- Sn5O6(90-2) surface [P21/c]: r2SCAN+rVV10 specific surface energy 0.70 J m⁻²
- ZrNb2C3(001) surface [P4/nmm]: r2SCAN specific surface energy 1.55 J m⁻²
- NaGeN(11-20) surface [P63mc]: r2SCAN specific surface energy 0.66 J m⁻²
- MgSi3P2 [I-4m2], (001) surface: r2SCAN specific surface energy 1.17 J m⁻²
- LiAgBi2O4(130) surface [Iba2]: r2SCAN+rVV10 specific surface energy 0.73 J m⁻²
- K2Sn2Se3(100) surface [I213]: r2SCAN (remark: perhaps lowered by a distortion) specific surface energy 0.30 J m⁻²
- Ag6SiO4(SO4) [I41/amd], (213) surface plane: r2SCAN+rVV10 specific surface energy 0.82 J m⁻²
- Rh2Si(111) surface [Fm-3m]: r2SCAN specific surface energy 1.88 J m⁻²
- FeSeS [P21/c], (12-1) surface, no spin: r2SCAN+rVV10 specific surface energy 1.24 J m⁻²
- KZnAs(11-23) surface [P63/mmc]: r2SCAN specific surface energy 0.50 J m⁻²
- NaMgBi(100) surface [Pbca]: r2SCAN specific surface energy 0.49 J m⁻²
- InSn4(10-10) surface [P6/mmm]: PBEsol specific surface energy 0.44 J m⁻²
- Mg2Ga(101) surface [Pnma]: r2SCAN specific surface energy 0.78 J m⁻²
- ScRh2In(210) surface [Fm-3m]: r2SCAN specific surface energy 1.90 J m⁻²
- MgHgSn2As4 [I-4], (100) surface: r2SCAN+rVV10 specific surface energy 0.69 J m⁻²
- Pd3S(10-11) surface [R32]: r2SCAN specific surface energy 0.15 J m⁻²
- ordered InSe0.5S0.5(0001) surface [R3m]: r2SCAN specific surface energy 0.03 J m⁻²
- TiNiZn2(210) surface [F-43m], ISPIN = 1: r2SCAN specific surface energy 1.94 J m⁻²
- Rb2CdGeS4(101) surface [Pca21]: r2SCAN+rVV10 (remark: perhaps lowered by a distortion) specific surface energy 0.46 J m⁻²
- Mg2AsI6F(1-20) surface [P-1]: r2SCAN (remark: perhaps lowered by a distortion) specific surface energy 0.11 J m⁻²
- TiNb2 [P21/m], (40-1) surface: r2SCAN+rVV10 specific surface energy 2.45 J m⁻²
- thallium triiodide(20-21) surface [P-3c1]: r2SCAN+rVV10 (remark: perhaps lowered by a distortion) specific surface energy 0.25 J m⁻²
- SrBiGaTiO6 [Pm], (111) surface: r2SCAN specific surface energy 0.97 J m⁻²
- SrZn2Sb2(01-12) surface [P-3m1]: r2SCAN+rVV10 specific surface energy 0.60 J m⁻²